DFT results

When a chromium-on-gallium substitution (Cr_Ga) in zincblende GaP (F-43m) (charge -2, spin 5/2, about Td symmetry, nucleus: P with 4 Ga at 2.35 to 2.37 Å, 5.97 Å from the atom with the most spin, mean of 12 alike) is calculated with PBEsol on HSE06 geometries (remark: the isotropic part lacks core polarization; in a test radical the isotropic part was over 25% off the all-electron value), the isotropic component of the phosphorus-31 hyperfine tensor is 15.2 MHz and the ³¹P anisotropic hyperfine coupling constant b (A∥ = a + 2b) is 0.82 MHz.
We ran r2SCAN on HSE06 geometries on N on P's site next to a vacancy of P in zinc-blende InP (F-43m) (charge 0, spin 1/2, about C1 symmetry, nucleus: P with 4 In at 2.54 to 2.64 Å, 2.64 Å from the atom with the most spin, mean of 2 alike) (remark: this charge is never the stable one; the isotropic part lacks core polarization) and found that its isotropic component of the phosphorus-31 hyperfine tensor is 174 MHz and its ³¹P anisotropic hyperfine coupling constant b (A∥ = a + 2b) is 20.0 MHz.